At the DFT-PBEsol level, B$_{7}$N$_{5}$P$_{2}$ (R3m, no. 160) shows a density of states within about 0.4 eV of the Fermi energy of 0.072 states/eV per atom. According to DFT-PBEsol, Fe$_{17}$La$_{2}$ (R$\bar{3}$m, no. 166) has a density of states within about 0.4 eV of the Fermi energy of 1.425 states/eV per atom, a spin polarization near E$_{F}$ of -5.32 % and a highest spin moment of any atom of 2.442 μB. At the DFT-PBEsol level, CrPdO$_{4}$ (Cmmm, no. 65) (120° spiral magnetic order) shows a density of states within about 0.4 eV of the Fermi energy of 0.424 states/eV per atom, a highest spin moment of any atom of 1.474 μB and a total energy with respect to the solution started from parallel spins of 2.710 meV per Cr atom. According to vdW-DF2, InPd$_{2}$Pt$_{3}$ (Fddd, no. 70) has a density of states within about 0.4 eV of the Fermi energy of 0.828 states/eV per atom. According to SCAN+rVV10, Sn$_{2}$TaZrS$_{8}$ (P2/m, no. 10) ((100) plane strained biaxially by +2.4%, remaining dimensions unchanged) has a density of states within about 0.4 eV of the Fermi energy of 0.205 states/eV per atom, an energy relative to the unstrained structure of 8.876 meV/atom and a mean in-plane stress σ$_{∥}$ (positive = tensile) of 2.431 GPa. At the DFT (r2SCAN) level, InCuPtHf (P4/nmm, no. 129) shows a density of states within about 0.4 eV of the Fermi energy of 0.294 states/eV per atom. At the hybrid DFT (HSE06) level, ordered Hf$_{0.5}$Ti$_{1.5}$CoAu (Cm, no. 8) (pressure: 15 GPa) shows a density of states within about 0.4 eV of the Fermi energy of 0.455 states/eV per atom. At the DFT-PBEsol level, ordered Zr$_{0.5}$Ti$_{1.5}$CoNiGe$_{2}$ (Pm, no. 6) (pressure: 3 GPa) shows a density of states within about 0.4 eV of the Fermi energy of 0.734 states/eV per atom. According to rVV10, Pt$_{2}$VSnSe$_{8}$ (P2/m, no. 10) has a density of states within about 0.4 eV of the Fermi energy of 0.389 states/eV per atom, a spin polarization near E$_{F}$ of 45.05 %, a Hill shear modulus of 21.57 GPa, a modulus of elasticity (Hill average) of 55.90 GPa, a highest spin moment of any atom of 1.438 μB and a ν$_{VRH}$ of 0.296. At the DFT (r2SCAN) level, CoHfGe (Pnma, no. 62) ((010) in-plane biaxial strain of +3%) shows a density of states within about 0.4 eV of the Fermi energy of 0.659 states/eV per atom, an energy relative to the unstrained structure of 21.41 meV/atom and a mean in-plane stress σ$_{∥}$ (positive = tensile) of 7.440 GPa. At the DFT-PBEsol level, NbSi$_{2}$C$_{3}$ (P3m1, no. 156) (pressure: 6 GPa) shows a density of states within about 0.4 eV of the Fermi energy of 0.232 states/eV per atom. According to DFT (r2SCAN), Al$_{3}$NiPt$_{2}$Zr$_{2}$Hf (Cm, no. 8) has a density of states within about 0.4 eV of the Fermi energy of 0.412 states/eV per atom. At the optB88-vdW level, ordered ZrIn$_{0.5}$Al$_{0.25}$Ga$_{0.25}$ (Cmmm, no. 65) ((001) in-plane biaxial strain of -2%) (remark: doubtful: the average over energy may be far from the value at the Fermi level itself, and can even change the other way) shows a density of states within about 0.4 eV of the Fermi energy of 0.677 states/eV per atom. According to DFT-PBEsol, PbAl$_{3}$Zn$_{6}$Sr$_{3}$Ge$_{2}$ (Fmm2, no. 42) has a density of states within about 0.4 eV of the Fermi energy of 0.272 states/eV per atom. According to rVV10, ordered Ta$_{0.5}$Nb$_{0.5}$S$_{2}$ (P$\bar{3}$m1, no. 164) ((0001) in-plane biaxial strain of -1%) has a density of states within about 0.4 eV of the Fermi energy of 0.678 states/eV per atom, an energy relative to the unstrained structure of 2.860 meV/atom and a mean in-plane stress σ$_{∥}$ (positive = tensile) of -2.478 GPa. At the DFT-PBEsol level, Au$_{5}$Ag$_{5}$Pt$_{2}$ (Pmmm, no. 47) (-1% [010] uniaxial strain) shows a density of states within about 0.4 eV of the Fermi energy of 0.384 states/eV per atom, an energy relative to the unstrained structure of 0.501 meV/atom and a σ (uniaxial, tension positive) of -0.850 GPa. At the OFR2 level, GaAgSe$_{2}$ (Ama2, no. 40) shows a density of states within about 0.4 eV of the Fermi energy of 0.171 states/eV per atom. At the DFT (r2SCAN) level, Co$_{6}$FeMn (Cmmm, no. 65) shows a density of states within about 0.4 eV of the Fermi energy of 0.752 states/eV per atom, a spin polarization near E$_{F}$ of -64.62 % and a highest spin moment of any atom of 3.567 μB. According to hybrid DFT (HSE06), PdCoIr$_{2}$Si$_{2}$ (P3m1, no. 156) ((0001) in-plane biaxial strain of -1%) has a density of states within about 0.4 eV of the Fermi energy of 0.279 states/eV per atom, a spin polarization near E$_{F}$ of -7.03 % and a highest spin moment of any atom of 2.235 μB. According to SOGGA, Mn3PtPdNi7 (Pmmm) (at 6 GPa) has a density of states within about 0.4 eV of the Fermi energy of 1.084 states/eV per atom, a spin polarization near E$_{F}$ of 15.56 % and a highest spin moment of any atom of 3.191 μB. At the DFT (r2SCAN) level, Cr5B3 (I4/mcm) (+2.25% shear strain between [001] and [100]) shows a density of states within about 0.4 eV of the Fermi energy of 0.748 states/eV per atom, an energy relative to the unstrained structure of 3.268 meV/atom and a σ$_{shear}$ of 5.123 GPa. At the WC level, CsCl-type CoSi (Pm$\bar{3}$m, no. 221) (NSP calculation) shows a density of states within about 0.4 eV of the Fermi energy of 0.909 states/eV per atom. According to DFT-PBEsol, Pt$_{7}$V$_{6}$ (R$\bar{3}$m, no. 166) has a density of states within about 0.4 eV of the Fermi energy of 1.004 states/eV per atom, a spin polarization near E$_{F}$ of 18.49 % and a highest spin moment of any atom of 1.918 μB. At the MS1 level, Sn$_{3}$MoSe$_{8}$ (P3m1, no. 156) (remark: doubtful: the average over energy may be far from the value at the Fermi level itself, and can even change the other way) shows a density of states within about 0.4 eV of the Fermi energy of 0.252 states/eV per atom.